First-principles data

## orthorhombic SO₃ (No. 52)
r²SCAN+D4 results
calculated minimum direct band gap: 3.045 eV

## Sn2SSe3 (Pm)
rev-vdW-DF2 results
calculated minimum direct band gap: 0.807 eV

## orthorhombic Sr₂Sb₂O₇ (No. 74)
RS-DDH results
calculated minimum direct band gap: 4.615 eV

## trigonal AlSiCN (No. 156), -3% isotropic strain within the (11-20) plane
HSE12s results
calculated minimum direct band gap: 5.716 eV